Task: estimate the r2SCAN result for scandium impurity at the CSL Σ7 (21-30)[0001] symmetric tilt boundary in close-packed hexagonal ruthenium (one solute per 0.61 nm² of GB, occupying the most loosely packed Ru site) (remark: this method missed its lab check).
Answer: E_seg relative to a substitutional site in bulk Ru (negative if bound) -2.06 eV